Computed values

We ran r2SCAN+rVV10 on C3H7N5O6 in P-1 and found that its formation enthalpy is -0.55 eV per atom.

We ran r2SCAN+rVV10 on trigonal CsNaSbCl6 in P312, no. 149 and found that its formation enthalpy is -1.53 eV per atom.

When tetragonal NbPd9Bi2 in P4/mmm, no. 123 is calculated with DFT-r2SCAN, the formation enthalpy is -0.28 eV per atom.

We ran DFT-r2SCAN on La7Fe2Zn in P4/mbm and found that its formation enthalpy is 0.06 eV per atom.

When tetragonal Hf2VZn in P4/mmm, no. 123 is calculated with DFT-r2SCAN, the formation enthalpy is -0.16 eV per atom.

We ran DFT-r2SCAN on orthorhombic Ba3InGaSi2 in Imm2, no. 44 and found that its formation enthalpy is -0.53 eV per atom.

We ran DFT-r2SCAN on SrWO2N in P1 and found that its formation enthalpy is -2.20 eV per atom.

When hexagonal Sc3PtGa3Ge2 in P-62m, no. 189 is calculated with DFT-r2SCAN, the formation enthalpy is -0.84 eV per atom.